tantalum rhenium sulfide TaReS4 (P-6m2, No. 187), in the unit cell of TaReSe4
functional: LDA+SOC
mean density of states in a window of roughly ±0.2 eV centred on EF: 0.682 states/eV per atom